Calculated properties

Mg2Ga2Se5 [P-3m1] / r²SCAN+rVV10 / calculated Kane energy E_P of the lowest direct interband transition: 0.82 eV / calculated energy of the absorption threshold above the fundamental gap: 0.82 eV
Pt₃V₂Se₈ [Pbam] / r2SCAN / calculated Kane energy E_P of the lowest direct interband transition: 0.00 eV
K₂AuAs [Cmcm], gap: HSE06, wavelength: 589, thickness: 500 / r²SCAN+rVV10 / calculated Kane energy E_P of the lowest direct interband transition: 0.32 eV
Na₂Ni₃S₄ [Fmmm], gap: HSE06, wavelength: 589, thickness: 500 / r2SCAN / calculated Kane energy E_P of the lowest direct interband transition: 0.00 eV
Cs₄BeSb₂ [R3̄m] / r²SCAN+rVV10 / calculated Kane energy E_P of the lowest direct interband transition: 0.00 eV / calculated energy of the absorption threshold above the fundamental gap: 0.38 eV
Cs₃CuAu₂As₂ [C2/m], gap: HSE06, wavelength: 589, thickness: 500 / r2SCAN / calculated Kane energy E_P of the lowest direct interband transition: 0.99 eV
Na₂MgSnTe₄ [I4̄2m] / r²SCAN+rVV10 / calculated Kane energy E_P of the lowest direct interband transition: 0.00 eV / calculated energy of the absorption threshold above the fundamental gap: 0.23 eV
K₂BaSnTe₄ [I4̄2m] / r²SCAN+rVV10 / calculated Kane energy E_P of the lowest direct interband transition: 0.00 eV
ordered Rb₀.₂₅K₀.₇₅Te [P6̄m2] / r2SCAN / calculated Kane energy E_P of the lowest direct interband transition: 0.00 eV
Nb2SeSI2 [Imm2] / r²SCAN+rVV10 / calculated Kane energy E_P of the lowest direct interband transition: 0.06 eV / calculated energy of the absorption threshold above the fundamental gap: 0.13 eV
SrCaSi [Pnma] / r²SCAN+rVV10 / calculated Kane energy E_P of the lowest direct interband transition: 2.04 eV / calculated energy of the absorption threshold above the fundamental gap: 0.06 eV
BaGa2PH2 [Cm] / r2SCAN / calculated Kane energy E_P of the lowest direct interband transition: 5.66 eV / calculated energy of the absorption threshold above the fundamental gap: 0.04 eV
SrSbSe₂F [P2₁/c] / r²SCAN+rVV10 / calculated Kane energy E_P of the lowest direct interband transition: 0.04 eV
Hg₃Ta₂O₂F₈ [P1̄] / r²SCAN+rVV10 / calculated Kane energy E_P of the lowest direct interband transition: 3.93 eV
ReAlSi [P4/nmm], gap: HSE06, wavelength: 589, thickness: 500 / r2SCAN / calculated Kane energy E_P of the lowest direct interband transition: 3.98 eV
Cd2ZnTe3 [Cmc21] / r²SCAN+rVV10 / calculated Kane energy E_P of the lowest direct interband transition: 8.28 eV / calculated energy of the absorption threshold above the fundamental gap: 0.08 eV
Cs₂InBiH₂ [Imm2] / r²SCAN+rVV10 / calculated Kane energy E_P of the lowest direct interband transition: 0.25 eV / calculated energy of the absorption threshold above the fundamental gap: 0.12 eV
2H-tin disulfide / r²SCAN+rVV10 / calculated Kane energy E_P of the lowest direct interband transition: 0.19 eV
KNbO₂ [P6₃/mmc] / r2SCAN / calculated Kane energy E_P of the lowest direct interband transition: 2.97 eV
Ge₂SbTe₃Cl [R3m] / r²SCAN+rVV10 / calculated Kane energy E_P of the lowest direct interband transition: 4.79 eV
antimony phosphate (SbPO₄) [P2₁/m] / r²SCAN+rVV10 / calculated Kane energy E_P of the lowest direct interband transition: 3.16 eV
LiMoO₂(AsO₄) [Pna2₁] / r2SCAN / calculated Kane energy E_P of the lowest direct interband transition: 0.04 eV
NaCdP [P4/nmm] / r²SCAN+rVV10 / calculated Kane energy E_P of the lowest direct interband transition: 5.00 eV
CaAsS₃ [P2₁/c] / r2SCAN / calculated Kane energy E_P of the lowest direct interband transition: 0.20 eV